Computed values

MoNbC2 in P-6m2 by MACE-MPA-0 (machine-learned potential) -> c44 75.68 GPa, ν_H 0.361, longitudinal sound velocity v_l (polycrystalline) 8.039 km/s, polycrystalline transverse sound velocity 3.748 km/s, θ_D from elastic constants 565.3 K
Al2InVCa2S8 in P-42m by PET-OMat-S (machine-learned potential) -> c44 10.71 GPa, ν_H 0.305, longitudinal sound velocity v_l (polycrystalline) 4.504 km/s, polycrystalline transverse sound velocity 2.387 km/s, θ_D from elastic constants 277.5 K